| Crystal | Space group | Method | Mean LO phonon frequency ωLO [meV] |
|---|---|---|---|
| AgAuF4 | I4/mcm, no. 140 | DFT-r2SCAN | 26 |
| ordered MgTe0.75Se0.25 | P-4m2, no. 115 | r2SCAN+rVV10 and r2SCAN | 38 |
| rhombohedral IKO3 | - | DFT-r2SCAN | 32 |
| RbS2Sm | R-3m, no. 166 | r2SCAN+rVV10 and r2SCAN | 34 |
| N3Sr2Ta | Cmc21, no. 36 | DFT-r2SCAN | 55 |
| AgIO4 | I41/a, no. 88 | DFT-r2SCAN | 28 |
| AcBrO | P4/nmm, no. 129 | DFT-r2SCAN | 37 |
| Ba2MoO5 | Pna21, no. 33 | DFT-r2SCAN | 53 |
| ordered ZnSn0.5Ge0.5N2 | I-4, no. 82 | DFT-r2SCAN | 78 |
| Hf3Ni4Bi2Sb2 | I-42m | DFT-r2SCAN | 29 |
| Li8N2Te | I41md, no. 109 | DFT-r2SCAN | 47 |
| Al2O5Ti | Cmc21, no. 36 | DFT-r2SCAN | 89 |
| AsMg3N | P4/mbm, no. 127 | DFT-r2SCAN | 43 |
| Ba2F2GeTe2 | P-4m2, no. 115 | r2SCAN+rVV10 and r2SCAN | 21 |
| BaCuLaSeTe2 | Cmcm, no. 63 | r2SCAN+rVV10 and r2SCAN | 19 |
| AgCu2PS4 | I-42m, no. 121 | DFT-r2SCAN | 34 |
| zinc-blende AlAs | F-43m | DFT-r2SCAN | 49 |
| Ga3PSe3 | Pmn21 | DFT-r2SCAN | 28 |
| BeCdSe2 | Pmn21, no. 31 | DFT-r2SCAN | 34 |
| ordered ZnSe0.75S0.25 | P-43m, no. 215 | DFT-r2SCAN | 34 |
| BaAg2SiS4 | I222 | DFT-r2SCAN | 25 |
| AgTe2Tm | P-421m, no. 113 | r2SCAN+rVV10 and r2SCAN | 18 |
| HfS5Y2 | Pnma, no. 62 | DFT-r2SCAN | 38 |
| AlInO6Zn3 | R3m, no. 160 | DFT-r2SCAN | 69 |